formula; case; functional; remark; most stable defect charge state with the Fermi energy at the amorphous InGa3Zn2O8 valence-band edge [e]; thermodynamically stable charge state for E_F at the a-InGa3Zn2O8 CBM [e]
defect complex of an oxygen vacancy and an added sulfur atom near the a-Al2O3/a-InGa3Zn2O8 heterointerface; 0.3 Å into the amorphous InGa3Zn2O8 from interface 1; HSE06; "one site in one model; shallow levels aren't counted; includes a wider rearrangement of the stack"; 4; 0.00